First-principles data

| compound | case | functional | remark | E_onset(with defect) − E_onset(without defect) for the same atom's O K-edge absorption [eV] | O K-edge XANES centroid shift (same atom, with defect minus without) [eV] |
|---|---|---|---|---|---|
| underdense amorphous InGaZnO4 of density 4.75 g/cm³ | O atom (neighbours Ga at 1.96 Å (which has 4 O), In at 2.19 Å (5 O), In at 2.21 Å (5 O), In at 2.25 Å (5 O); 2.71 Å from the defect) at an O vacancy (charge +2; the missing O was bonded to 2 In, 1 Ga and 1 Zn; nearest metals Ga at 2.1 Å, In at 2.2 Å, In at 2.7 Å, Zn at 2.9 Å and Ga at 3.1 Å) | r²SCAN with a full core hole | such values missed their lab check; a learned potential made the glass; includes a lasting rearrangement of the glass | 0.15 | 0.04 |
| amorphous In-Ga oxide (In:Ga = 2:1) | O atom (of a hydroxyl; neighbours Ga at 1.99 Å (which has 5 O), Ga at 2.01 Å (6 O), In at 2.31 Å (6 O); H at 1.022 Å; 1.02 Å from the defect) at interstitial H (charge +1; as a hydroxyl; nearest metals Ga at 2.4 Å, Ga at 2.4 Å, Ga at 2.4 Å, In at 2.8 Å and In at 2.9 Å) | r²SCAN with half a core hole | such values missed their lab check; a learned potential made the glass | 1.47 | 1.34 |
| a-Ga-Zn-O (cation ratio Ga:Zn = 1:1) | O atom (of a hydroxyl; neighbours Ga at 1.86 Å (which has 4 O), Zn at 1.97 Å (4 O); H at 0.986 Å; 0.99 Å from the defect) at interstitial H (charge +1; as a hydroxyl; nearest metals Ga at 2.4 Å, Zn at 2.4 Å, Ga at 2.7 Å, Ga at 2.7 Å and Zn at 2.9 Å) | r²SCAN with a full core hole | such values missed their lab check; a learned potential made the glass; includes a lasting rearrangement of the glass | 1.70 | 0.94 |
| a-In-Zn-O (cation ratio In:Zn = 1:2) | O atom (of a hydroxyl; neighbours Zn at 1.99 Å (which has 4 O), Zn at 2.03 Å (4 O), Zn at 2.12 Å (6 O); H at 0.986 Å; 0.99 Å from the defect) at interstitial H (charge +1; as a hydroxyl; nearest metals Zn at 2.3 Å, Zn at 2.4 Å, In at 2.5 Å, Zn at 2.5 Å and Zn at 2.6 Å) | LAK with a full core hole on r²SCAN geometries | such values missed their lab check; a learned potential made the glass | 1.95 | 1.16 |